Au₂AgIn in I4̄m2, no. 119 by PBEsol -> formation energy from the elements -0.14 eV/atom